When BiMgO6Sb (space group P321, no. 150) is calculated with HSE06, the computed lowest direct bandgap is 1.93 eV.

When InScTe3 (space group Pnma, no. 62) is calculated with r2SCAN, the computed lowest direct bandgap is 1.27 eV.